Calculated properties

Crystal, Space group, System, Method, Remark, Result
SrCuRhSb2, P4/nmm, -, GGA-PBEsol, without LO-TO splitting, highest phonon wavenumber at q = 0 (without LO–TO splitting) 217 cm^-1
LaIrZn, "Pnma, no. 62", "neutral La_Ir defect, 24-atom cell, chemical potentials of the pure elements", HSE, doubtful: it includes the strain energy of another functional's geometry, formation energy 3.3 eV
CrZrCN, "R3m, no. 160", "neutral V_N defect, 28-atom host supercell", r²SCAN, not the ground state, "near-Fermi-level density of states (DOS, window half-width ≈ 0.4 eV) 0.288 states/eV per atom; spin polarization around the Fermi energy 33.11 %; net spin magnetic moment per cell 19.03 μ_B; largest atomic spin magnetic moment 2.523 μ_B"
Ni₃B (trinickel boride), "Cmcm, no. 63", "Zn_Ni defect (14-fold site), 1/18 substitution", PET-OMat-S (machine-learned potential), -, substitution energy 0.2 eV
Ni3AgSn3, Cm, "(010) surface, 6.1 Å film", PET-OMat-S (machine-learned potential), -, surface energy per unit area 0.9 J/m^2
ScWN₃ (001) surface, "P2₁/m, no. 11", 7.5 Å thick, GGA-PBEsol, -, ionization potential 5.4 eV
ordered Na₀.₅Li₀.₅BaNb₂O₆, "I4/mmm, no. 139", -, r²SCAN, -, V/N 13 Å3/atom
Sc4HfN4, R-3m, "neutral N vacancy (next to 3 Hf and 3 Sc), 36-atom cell, from the pure elements", PET-OMAD-S (machine-learned potential), -, formation energy 4.3 eV
Ba₆Ga₅O, "R3̄c, no. 167", -, GGA-PBEsol, "doubtful: the average over energy may be far from the value at the Fermi level itself, and can even change the other way", "near-Fermi-level density of states (DOS, window half-width ≈ 0.4 eV) 0.484 states/eV per atom"
NaMgSO₄F, "C2/c, no. 15", "neutral V_O defect (site 1 of 2), 32-atom cell, chemical potentials of the pure elements", r²SCAN, -, formation energy 3.3 eV
Ba₂IrPdIn₄ (010) surface, "Amm2, no. 38", 9.0 Å thick, r²SCAN, -, average nearest-neighbor distance ⟨dNN⟩ 2.799 Å; distance between the top and bottom atomic planes of the slab 7.169 Å; shortest interatomic distance d_min 2.686 Å
LuNiAl₂ (001) surface, "Cmcm, no. 63", 13.5 Å thick, r2SCAN+rVV10, -, "near-Fermi-level density of states (DOS, window half-width ≈ 0.2 eV) 0.490 states/eV per atom"